* La2FeHgO6 (space group R-3, rhombohedral), ordered, space group R-3, 57% unlike pairs: PBEsol (remark: doubtful) density of states within about 0.4 eV of the Fermi energy 0.400 states/eV per atom, spin polarisation of the electronic states near the Fermi level -87.55 %, largest local magnetic moment (spin contribution) 1.745 Bohr magnetons
* TaMo3Ru10Co2 (space group I4/mmm, tetragonal): N12 density of states within about 0.4 eV of the Fermi energy 1.023 states/eV per atom
* Ta2TiNb12 (space group I4/m, tetragonal), [001] axis strained uniaxially by -1.5%: PBEsol density of states within about 0.4 eV of the Fermi energy 1.400 states/eV per atom, energy relative to the unstrained structure 1.998 meV per atom, uniaxial tensile stress (negative in compression) -2.453 GPa
* VPdPt (space group Pmmn, orthorhombic): r2SCAN density of states within about 0.4 eV of the Fermi energy 0.734 states/eV per atom, E − E(Pmmm ordering) 1.639 meV per atom
* ScCoC (space group P4_2/mmc, tetragonal), opposite spins on successive (100) layers: LDA density of states within about 0.4 eV of the Fermi energy 0.687 states/eV per atom
* Co3Ni3Ge2Si4 (space group Pm, monoclinic), P = 8 GPa: BEEF-vdW (remark: doubtful: the average over energy may be far from the value at the Fermi level itself, and can even change the other way) density of states within about 0.4 eV of the Fermi energy 0.535 states/eV per atom
* Y2CoIn8 (space group P4/mmm): GAM density of states within about 0.4 eV of the Fermi energy 0.457 states/eV per atom
* Ba4Sn3Ge9 (space group Cm, monoclinic): r2SCAN density of states within about 0.4 eV of the Fermi energy 0.386 states/eV per atom